Task: estimate the r2SCAN meta-GGA result for RuMgO4 (P2/c, #13).
Answer: max. atomic moment 0.83 Bohr magnetons, magnetisation μ0M 0.00 T and energy of the lowest non-ferromagnetic order relative to the ferromagnetic state -53 meV per magnetic atom

Task: estimate the r2SCAN meta-GGA result for GaTaRh2 (I4/mmm, #139).
Answer: E_form -0.71 eV per atom

Task: estimate the r2SCAN meta-GGA result for Mg31NaGe16 (I-43m, #217).
Answer: volume per atom 21.7 Å³ per atom

Task: estimate the r²SCAN+rVV10 result for ZnSm2Sb4 (P-4m2, #115).
Answer: density 7.59 g/cm³, energy relative to competing phases -14 meV/atom and N(EF) 0.32 per eV per atom

Q: What does r2SCAN meta-GGA give for the (0 1 0) facet of Al24Ga7InN32 (Cm, #8)?
A: The specific surface energy is 2.38 J m-2.

Q: What does r²SCAN+rVV10 give for PbSr2O4 (Pbam, #55)?
A: The CBM effective mass is 0.40 m₀.

Q: What does r²SCAN+rVV10, against HSE06's band edges give for the point defect Fe_i in AlCd2AgTe4 (I-42m, #121)?
A: The EC − ED is 0.27 eV, the EA − EV is 1.73 eV and the trap depth of the deepest defect level, relative to the nearest band edge is 0.44 eV.

Task: estimate the HSE06 hybrid DFT result for Zn8Ge8Sb15As (C2, #5).
Answer: volume per atom 28.2 Å³ per atom

Task: estimate the r²SCAN+rVV10 result for Sc10Sn3Sb3 (P-62m).
Answer: max. atomic moment 0.20 Bohr magnetons, magnetisation μ0M 0.00 T, abs((N_↑ − N_↓)/(N_↑ + N_↓)) at EF 0.00 % and energy of the lowest non-ferromagnetic order relative to the ferromagnetic state -4 meV per magnetic atom

Q: What does r²SCAN+rVV10 give for CaSb2O4 (C2/m, #12)?
A: The net magnetic moment μ is 0.00 μ_B/atom.

Q: What does r²SCAN+rVV10 give for SbTe (Fm-3m, #225)?
A: The density is 6.73 g/cm³, the energy relative to competing phases is 139 meV/atom, the cohesive energy of the solid is 2.62 eV per atom and the N(EF) is 0.59 per eV per atom.

Task: estimate the r²SCANh result for ZnCd5O6 (C2/m, #12).
Answer: volume per atom 12.4 Å³ per atom